{"formula": "a C dangling bond (backed by three C) with added H near the interface of SiO2 on diamond(111)", "case": "0.9 Å into the diamond from interface 2", "xc": "HSE06", "remark": "one site in one model; a lower structure may be missing; not checked against measurements", "passivation reaction energy (negative if exothermic) exchanging atoms with H2 molecules (Fermi level at mid-gap of diamond) [eV]": -2.23}